Simulation summary

Q: What does harmonic transition-state theory on r2SCAN+rVV10//rev-vdW-DF2 give for the bond-breaking step that turns adsorbed TiF3 into adsorbed TiF2 plus fluorine adatom on Si/Ti-terminated Ti5Si3(0001) (remark: the same calculation in rev-vdW-DF2 missed its lab check on barriers; run without spin, with rev-vdW-DF2's change with spin added; the program warned about an electronic state)?
A: The log10 of the forward rate constant in s⁻¹ (200 °C) is 5.8, the log10 of the forward rate constant in s⁻¹ (300 °C) is 7.0, the log10 of the forward rate constant in s⁻¹ (400 °C) is 7.9 and the log10 of the backward rate constant in s⁻¹ (300 °C, per site at unit coverages) is 3.4.

Q: What does optB86b-vdW on r2SCAN geometries give for solute Rh atoms in Ru (No. 194) (remark: the same calculation in r2SCAN missed its lab check on differences between solutes)?
A: The equilibrium activation energy of diffusion by vacancies, from its most stable site is 5.12 eV.